dissociative electron capture by gaseous InH(NH2)2 to form the InH(NH2)⁻ anion and neutral NH2 by ωB97M-V//ωB97X-D3(BJ) (remark: not checked against measurements; a structure keeps a stray imaginary mode) -> reaction threshold energy from thermochemistry at 0 K 1.67 eV
Br⁺ fragment ion production via e⁻ + GeH2Br2 → GeH2Br + Br⁺ + 2e⁻ in the gas phase by r²SCAN-D4//ωB97X-D3(BJ) (remark: not checked against measurements) -> reaction threshold energy from thermochemistry at 0 K 15.22 eV
gas-phase dissociative ionization e⁻ + SnH(vinyl) → Sn(vinyl) + H⁺ + 2 e⁻ by ωB97M-V//ωB97X-D3(BJ) (remark: not checked against measurements) -> reaction threshold energy from thermochemistry at 0 K 16.07 eV
gas-phase dissociative electron attachment e⁻ + Si(OH)2(OMe) → Si(OH)2 + OCH3⁻ by CCSD(T)//ωB97X-D3(BJ) (remark: not checked against measurements) -> reaction threshold energy from thermochemistry at 0 K 1.32 eV
gas-phase electron–C2F5Cl collision process yielding the C2F5⁺ fragment ion, a neutral Cl atom and 2 free electrons, parent molecule: chloropentafluoroethane by ωB97M-V//ωB97X-D3(BJ) -> reaction threshold energy from thermochemistry at 0 K 12.80 eV
electron-induced heterolytic dissociation Fe(CO)4(PH3) → Fe(CO)3(PH3)⁻ + CO⁺ in the gas phase by B2GP-PLYP-D3(BJ)//ωB97X-D3(BJ) (remark: not checked against measurements; spin-contaminated) -> reaction threshold energy from thermochemistry at 0 K 14.26 eV
gas-phase dipolar dissociation e⁻ + Sn(SH) → Sn⁺ + SH⁻ + e⁻ by B2GP-PLYP-D3(BJ)//ωB97X-D3(BJ) (remark: not checked against measurements) -> reaction threshold energy from thermochemistry at 0 K 7.88 eV
gas-phase ion-pair formation e⁻ + Te(NH2)(NEtMe) → Te(NEtMe)⁺ + NH2⁻ + e⁻ by B2GP-PLYP-D3(BJ)//ωB97X-D3(BJ) (remark: not checked against measurements; a ground state's spin is unsure) -> reaction threshold energy from thermochemistry at 0 K 8.80 eV